ωB97M-V//ωB97X-D3(BJ) predicts that electron-impact cracking of GaHF gas to GaF⁺ + H + 2e⁻ (remark: not checked against measurements) has a thermodynamic threshold energy at 0 K of 11.40 eV. HSE gives a substitutional Fe impurity at the Ti site in rutile (titania) (charge +2, spin 2, about Cs symmetry, nucleus: O with 1 Fe at 1.85 Å and 2 Ti at 1.97 to 1.99 Å, 1.85 Å from the atom with the most spin) an oxygen-17 hyperfine interaction tensor eigenvalue closest to zero of -1.12 MHz, an intermediate-magnitude principal value of the ¹⁷O hyperfine tensor of -3.05 MHz, a ¹⁷O principal hyperfine coupling constant (largest in magnitude) of 9.06 MHz and a core-polarization contribution to the ¹⁷O isotropic hyperfine coupling constant of -1.34 MHz. r2SCAN with spin–orbit coupling + a Boltzmann size-effect model gives epsilon-Au3In (orientation average, monocrystalline, completely diffuse surface scattering, lattice constant a < b) (remark: not checked against measurements; its bulk resistivity comes from a calculation that missed its lab check) a thin-film resistivity at 295 K and 5 nm thickness of 24.1 μΩ-cm, a thin-film resistivity at 295 K and 10 nm thickness of 19.2 μΩ-cm, a thin-film resistivity at 295 K and 20 nm thickness of 16.7 μΩ-cm and a thin-film resistivity at 295 K and 50 nm thickness of 15.3 μΩ-cm. HSE gives a vacancy of O next to a vacancy of Sr in tetragonal SrTiO3 (space group I4/mcm) (charge +1, spin 1/2, on the O site with 4 Sr and 2 Ti at a mean 2.49 Å, about C1 symmetry, nucleus: Sr with 12 O at 2.64 to 2.96 Å, 2.94 Å from the atom with the most spin) (remark: this charge is never the stable one; some of the distortion may be the host's own; the isotropic part lacks core polarization) a ⁸⁷Sr principal hyperfine coupling constant of smallest magnitude of 2.04 MHz, a principal HFCC A(⁸⁷Sr), intermediate in magnitude of 2.16 MHz and a largest-magnitude principal value of the ⁸⁷Sr hyperfine tensor of 2.59 MHz. optB88-vdW//rev-vdW-DF2 gives CCCHCCF2(a) → CCCHCCF(a) + F(a) on the Al-terminated (001) face of θ-CuAl2 (remark: the same calculation in rev-vdW-DF2 missed its lab check) an activation barrier relative to the adsorbed reactant of 0.25 eV. PBE0-D3(BJ) gives gaseous Ta(NEt)F3 a dipole moment μ of 1.35 D, an E_HOMO of -7.79 eV, a calculated HOMO–LUMO gap of 6.96 eV, an E_ZPVE of 203.2 kJ/mol, a S°(298 K) of 409 J/(mol K) and a harmonic wavenumber of the most intense infrared absorption of 675 cm⁻¹. PBE0-D4//rev-vdW-DF2 predicts that Fe2(CO)6(S2)(s) (molecular crystal, SG P-1, 2 f.u./primitive cell) (remark: the same calculation in rev-vdW-DF2 missed its lab check on differences between like compounds; melting and decomposition are ignored; this method overstates metal-organics' vapor pressures, on average over tenfold) has a log10 VP (Pa, -25 °C) of -1.5, a log10 VP (Pa, 25 °C) of 1.5, a log10 VP (Pa, 75 °C) of 3.6 and a sublimation point at 1 Torr of 311 K. ωB97M-V//ωB97X-D3(BJ) gives the gas-phase dissociative electron attachment e⁻ + BH2Me → BH2 + CH3⁻ (remark: not checked against measurements) a thermodynamic threshold energy at 0 K of 4.52 eV. r2SCAN+rVV10 predicts that BF3(ads) on clean Co(0001) (undissociated, 1.19 molecules/nm²) (remark: this method missed its lab check) has an adsorption energy, negative when adsorption is favourable of -0.30 eV. r²SCAN gives C on Si's site next to interstitial Na in alpha-quartz SiO2 (space group P3221) (charge 0, C1 symmetry, local vibrational mode: the 2nd highest of 2, in a phonon gap) (remark: may lie within the host's longitudinal optical band) a fractional contribution to the kinetic energy of the mode from one oxygen atom located 1.39 Å from the defect carbon of 0.26, a fraction of the mode's kinetic energy localized on the defect's C atom of 0.22, a squared amplitude of the normalised mass-weighted eigenvector on a nearby Si atom (highest value among 3 such atoms) of 0.12, a fractional contribution to the kinetic energy of the mode from one oxygen atom located 1.38 Å from the defect carbon of 0.12, a fractional contribution to the kinetic energy of the mode from one oxygen atom located 1.32 Å from the defect carbon of 0.08 and a squared amplitude of the normalised mass-weighted eigenvector on a nearby Si atom (2nd largest value among 3 such atoms) of 0.07. r²SCAN gives Hf0.5Zr0.5O2 (Pbcn, SG 60) with titanium at 18.8% of cation sites (0 GPa, Hf13Zr13Ti6O64 quasirandom supercell, single configuration) (remark: not checked against measurements) a calculated E_gap (counting any defect levels) of 3.68 eV. ωB97M-V//ωB97X-D3(BJ) gives the bimolecular oxidative-addition reaction between Pt(CH3)2(CO)(g) and HCl(g) producing PtH(CH3)2Cl(CO)(g) (remark: this method missed its lab check on transition metals' reaction enthalpies; a species has a lower, rearranged form) an enthalpy change of the reaction at 298 K of -45.5 kJ/mol, a reaction free energy ΔG at 100 °C and 1 bar of 7.4 kJ/mol, a reaction free energy ΔG at 200 °C and 1 bar of 21.8 kJ/mol, a reaction free energy ΔG at 300 °C and 1 bar of 36.1 kJ/mol and a reaction free energy ΔG at 400 °C and 1 bar of 50.3 kJ/mol. PBEsol on r2SCAN+rVV10 geometries predicts that a free-standing (100) film of 5 cation layers cut from antipolar orthorhombic (Pbca) HfO2 (indexed on a 10.0 × 5.2 × 5.0 Å cell, bare) (remark: not checked against measurements) has a surface energy γ (mean of both faces) of 2.04 J m⁻², an energy with respect to the bulk monoclinic (P21/c) phase of 711.8 meV per cation, an energy of the parent bulk crystal relative to the bulk monoclinic (P21/c) phase of 42.3 meV per cation and an absolute difference in E_vac between the top and bottom surfaces of 0.19 eV. r2SCAN+rVV10 gives the etch step (*Si)3Si• + C2F6(g) → (*Si)3SiF + CF3(CF2)(g) (the dangling bond taking F from C2F6) on Si(111) with one F on each top Si atom (A = 1.15 nm² per surface cell) a difference in zero-point energy between the transition state and the adsorbed state (TS minus adsorbed) of -0.07 eV, a ZPE correction to E_TS (referenced to separated reactants) of -0.06 eV, a zero-point correction to the adsorption energy before reaction of 0.01 eV and a zero-point correction to ΔE_r, non-interacting reactants to non-interacting products of -0.05 eV. ωB97M-V//r2SCAN+rVV10 predicts that EtSH adsorbed on Si0.5Ge0.5(100)-(2×1), with one Cl on each dimer atom (undissociated, 0.82 molecules/nm²) (remark: not checked against measurements; one random arrangement of the alloy) has an adsorption energy, negative when adsorption is favourable of -0.27 eV. r2SCAN + Landauer transport gives the bcc Mo(110) / Pd3Si-terminated Fe2P-type Pd2Si(0001) junction (bottom-up sequence, lattice matching 21:4 (surface cells), largest strain 1.6%, in-plane rotation of close-packed rows 14° per successive crystal) (remark: this method missed its lab check on sharp joins of pure metals; an idealized interface; may not be converged) a specific resistance of 2.36 fΩ m², a mean probability of electron backscattering into the lower Mo for incidence from that side of 77.6 %, a mean interface reflection probability for electrons from the upper Pd2Si of 46.5 % and a Landauer conductance per unit area of 0.2630 ×10¹⁵ S/m².